Simulation summary

Calculations on the process e⁻ + Ru(C2H4)(CO)3 → Ru(CO)3⁻ + C2H4 (DEA, gas phase) with r2SCAN-D4//ωB97X-D3(BJ) (remark: not checked against measurements) yield a thermochemical onset at 0 K of -0.39 eV.

With DLPNO-CCSD(T)/CBS//B3LYP-D4 plus ωB97M-V/SMD solvation, we obtain for the aqueous reaction Si(OH)(NH2)2(NHSiH3) + H2O2 → SiH3(NH2) + Si(OH)(NH2)2(OOH) (undissociated molecules at 1 mol/L in pure water, no explicit solvent) (remark: checked against only a few measurements) a Gibbs free energy of reaction at 25 °C of -20.5 kJ/mol.